Simulation summary

LiPuF$_6$ [R-3] | DFT (r2SCAN) | 300 K effective density of valence-band states N$_V$ 3.6e+21 cm⁻³ | splitting between the top valence band and the next same-spin band 0.00 eV | energy separation between the spin-up and spin-down valence-band maxima 1.27 eV
TlCr$_2$V$_3$S$_8$ [Cm] | DFT (r2SCAN) | 300 K effective density of valence-band states N$_V$ 4.4e+19 cm⁻³ | splitting between the top valence band and the next same-spin band 0.25 eV | energy separation between the spin-up and spin-down valence-band maxima 0.07 eV
KLi2VCl6 [R-3] | r2SCAN+U+rVV10 | 300 K effective density of valence-band states N$_V$ 4.8e+20 cm⁻³ | splitting between the top valence band and the next same-spin band 0.07 eV | energy separation between the spin-up and spin-down valence-band maxima 1.00 eV
rutile-like CoC$_4$N$_6$ | DFT (r2SCAN) | 300 K effective density of valence-band states N$_V$ 6.6e+20 cm⁻³ | splitting between the top valence band and the next same-spin band 0.00 eV | energy separation between the spin-up and spin-down valence-band maxima 0.68 eV
RbLiCu$_2$(SO$_4$)$_2$(OH)·H$_2$O [Cm] | DFT (r2SCAN) | 300 K effective density of valence-band states N$_V$ 8.4e+20 cm⁻³ | splitting between the top valence band and the next same-spin band 0.80 eV | energy separation between the spin-up and spin-down valence-band maxima 0.91 eV
GaUCl$_5$ [C2/c] | r2SCAN+U | 300 K effective density of valence-band states N$_V$ 6.9e+19 cm⁻³ | splitting between the top valence band and the next same-spin band 0.02 eV | energy separation between the spin-up and spin-down valence-band maxima 0.42 eV
CsMnGe$_2$Br$_8$ [P-1] | r2SCAN+U+rVV10 | 300 K effective density of valence-band states N$_V$ 8.9e+19 cm⁻³ | splitting between the top valence band and the next same-spin band 0.05 eV | energy separation between the spin-up and spin-down valence-band maxima 0.11 eV
BaNiAtO6 [C2] | r2SCAN+U | 300 K effective density of valence-band states N$_V$ 2.1e+20 cm⁻³ | splitting between the top valence band and the next same-spin band 0.76 eV | energy separation between the spin-up and spin-down valence-band maxima 0.61 eV
Pu$_2$Cl$_3$F$_2$ [C2/m] | DFT (r2SCAN) | 300 K effective density of valence-band states N$_V$ 1.9e+21 cm⁻³ | splitting between the top valence band and the next same-spin band 0.27 eV
BaMoF$_6$ [R-3] | r2SCAN+U | 300 K effective density of valence-band states N$_V$ 1.4e+21 cm⁻³ | splitting between the top valence band and the next same-spin band 0.00 eV
KCuPuS$_3$ [Cmcm] | DFT (r2SCAN) | 300 K effective density of valence-band states N$_V$ 9.6e+19 cm⁻³ | splitting between the top valence band and the next same-spin band 0.20 eV | energy separation between the spin-up and spin-down valence-band maxima 0.44 eV
Rb2CoRh2S4 [Fmmm] | DFT (r2SCAN) | 300 K effective density of valence-band states N$_V$ 4.3e+19 cm⁻³ | splitting between the top valence band and the next same-spin band 0.14 eV | energy separation between the spin-up and spin-down valence-band maxima 0.27 eV
CuMg$_2$Co$_3$O$_8$ [R3m] | r2SCAN+U | 300 K effective density of valence-band states N$_V$ 3e+20 cm⁻³ | splitting between the top valence band and the next same-spin band 0.24 eV | energy separation between the spin-up and spin-down valence-band maxima 0.27 eV
Fe2OsBr8 [C2/m] | r2SCAN+U+rVV10 | 300 K effective density of valence-band states N$_V$ 3.7e+20 cm⁻³ | splitting between the top valence band and the next same-spin band 0.43 eV | energy separation between the spin-up and spin-down valence-band maxima 0.36 eV
CaMoF$_6$ [R-3] | r2SCAN+U | 300 K effective density of valence-band states N$_V$ 1.9e+21 cm⁻³ | splitting between the top valence band and the next same-spin band 0.00 eV
Ce4MgTi3O12 [P-1] | r2SCAN+U | 300 K effective density of valence-band states N$_V$ 3.4e+20 cm⁻³ | splitting between the top valence band and the next same-spin band 0.09 eV
Ba$_2$UVO$_6$ [R-3m] | r2SCAN+U | 300 K effective density of valence-band states N$_V$ 1.1e+20 cm⁻³ | splitting between the top valence band and the next same-spin band 0.32 eV | energy separation between the spin-up and spin-down valence-band maxima 2.02 eV
MoO(HSO$_4$)(SO$_4$) [P2$_1$/c] | r2SCAN+U+rVV10 | 300 K effective density of valence-band states N$_V$ 2.1e+21 cm⁻³ | splitting between the top valence band and the next same-spin band 0.00 eV
Na$_5$Fe$_3$F$_{14}$ [P2$_1$/c] | r2SCAN+U | 300 K effective density of valence-band states N$_V$ 1.1e+21 cm⁻³ | splitting between the top valence band and the next same-spin band 0.00 eV | energy separation between the spin-up and spin-down valence-band maxima 0.30 eV
Na3Sc3VO8 [R-3m] | r2SCAN+U | 300 K effective density of valence-band states N$_V$ 1.4e+21 cm⁻³ | splitting between the top valence band and the next same-spin band 1.56 eV | energy separation between the spin-up and spin-down valence-band maxima 1.62 eV
V$_2$O$_3$F [Amm2] | r2SCAN+U | 300 K effective density of valence-band states N$_V$ 6.2e+19 cm⁻³ | splitting between the top valence band and the next same-spin band 0.01 eV | energy separation between the spin-up and spin-down valence-band maxima 1.87 eV
MgMn5O8 [I-4m2] | r2SCAN+U | 300 K effective density of valence-band states N$_V$ 3e+20 cm⁻³ | splitting between the top valence band and the next same-spin band 0.02 eV | energy separation between the spin-up and spin-down valence-band maxima 0.24 eV
Rb$_2$Pu$_3$AsO$_{12}$ [P1] | DFT (r2SCAN) | 300 K effective density of valence-band states N$_V$ 1.2e+20 cm⁻³ | splitting between the top valence band and the next same-spin band 0.17 eV | energy separation between the spin-up and spin-down valence-band maxima 0.54 eV
Sr$_2$CaPuO$_6$ [P2$_1$/c] | DFT (r2SCAN) | 300 K effective density of valence-band states N$_V$ 2.5e+20 cm⁻³ | splitting between the top valence band and the next same-spin band 0.00 eV | energy separation between the spin-up and spin-down valence-band maxima 1.35 eV